TaMo2BC in Pmc21; PET-MAD-S 1.6 (machine-learned potential); enthalpy of formation -0.16 eV per atom
Ir3S8 in R-3, O substituting for S (3-fold site), 1 in every 24 substituted; r2SCAN+SOC; density of states N(E) averaged over approximately E_F ± 0.4 eV 0.214 states/eV per atom